DFT results

HSE06 gives SrZnF₄ (Cmc2₁) a calculated energy band gap of 6.88 eV.